Computed values

DFT (PBE) predicts that a two-dimensional crystal of Sn3HfSe3S5 (remark: doubtful: it includes the strain energy of another functional's geometry) has an enthalpy of mixing from the two-dimensional end members HfSn3Se8 and HfSn3S8 of the same structure type of 8.010 meV per atom.